| Formula | Space group | Method | Remark | Enthalpy of mixing ΔH_mix from the Cmmm end members VIr and WIr [meV per atom] |
|---|---|---|---|---|
| intermetallic VWIr2 | Imma, No. 74 | PBEsol | doubtful: the cell and its end members may not have kept one structure | 22.00 |